Within transition-state theory on HSE06-D3(BJ)//r2SCAN+rVV10, the reaction O-[C3H9Si]* + Ta(NMe2)5 → O-Ta(NMe2)4* + [C3H9Si]NMe2 (Ta(NMe2)5 = pentakis(dimethylamido)tantalum) at a full inhibitor layer of (dimethylamino)trimethylsilane (bound by SiMe3(NMe2) + H* → SiC3H9* + C2H7N; 2.8 per nm²), less one molecule per cell, on OH-terminated amorphous SiO₂ (4.1 OH nm⁻²) (1.45 nm² surface unit cell, gas-phase pressure of 10 Pa) (remark: not checked against measurements; a higher saddle may lie on the way; one patch of a glass that a learned potential made; the slab has a lower form; with estimated vibrations) is found to have a log10 of the site-normalised net rate (s⁻¹) at 150 °C, parallel reactions not considered of -34.3, a log10 of the site-normalised net rate (s⁻¹) at 250 °C, parallel reactions not considered of -28.6 and a log10 of the site-normalised net rate (s⁻¹) at 350 °C, parallel reactions not considered of -24.8.